DFT (r2SCAN) gives RuRhAl (Pmmm) a total magnetic moment per atom of 0.0 Bohr magnetons per atom.
DFT (PBE) gives monoclinic MnCdTe₂ (Cm) a volume of 34 Å3/atom.